DFT results

DFT-LDA predicts that Cl incorporated on the O sublattice (ClO) in monoclinic LiNO₃ [C2/c] (on 1 of 18 sublattice sites) (remark: doubtful: it includes the strain energy of another functional's geometry) has a substitution energy E_sub of 2.80 eV.

When Fe3Al (Fm-3m) is measured, the ordered moment is 2.14 μB (for Fe, Fe I site). WC gives D03 Fe₃Al a D(E) averaged from about 0.4 eV below to about 0.4 eV above E_F of 1.051 states/eV per atom, a spin polarisation in the vicinity of the Fermi level of -30.64 % and a max. atomic spin moment m_s of 2.325 μB.